| compound | functional | remark | result |
|---|---|---|---|
| amorphous indium-germanium-phosphorus-selenium (20 at.% In, 21 at.% Ge, 12 at.% P and 47 at.% Se) | r²SCAN+rVV10 | a learned potential made the glass; this method failed its lab check; its conductivities tend to be low | kAF (T = 600 K) 0.210 W/(m K) |
| amorphous C63H22Si8N7 at 1.987 g/cm³ | r²SCAN+rVV10 | a learned potential made the glass; this method failed its lab check; its conductivities tend to be low | kAF (T = 600 K) 1.37 W/(m K) |
| amorphous Ge31Se46S23 | r²SCAN+rVV10 | a learned potential made the glass; this method failed its lab check; its conductivities tend to be low | kAF (T = 600 K) 0.151 W/(m K) |
| amorphous Hf28.2Lu12.1O29.8N29.8 | r²SCAN+rVV10 | a learned potential made the glass; this method failed its lab check; its conductivities tend to be low | kAF (T = 100 K) 0.414 W/(m K); kAF (T = 150 K) 0.547 W/(m K); kAF (T = 200 K) 0.650 W/(m K); kAF (T = 250 K) 0.725 W/(m K); kAF (T = 400 K) 0.846 W/(m K); kAF (T = 500 K) 0.883 W/(m K) |